DFT results

Within r²SCAN, tetragonal Mo7Ag [P4/mmm, tetragonal] is found to have a volume per atom of 15.8 Å3/atom.